Computed values

| crystal | symmetry | system | theory | in-plane strain ε at the best simple match to a cubic LaAlO$_{3}$(001) substrate [%] | area of the smallest supercell lattice-matched to cubic LaAlO$_{3}$(001) within 2% [Å²] |
|---|---|---|---|---|---|
| SrYAlTiO6 | P21 | substrate: LaAlO3(001) | r2SCAN meta-GGA | 0.6 | 29 |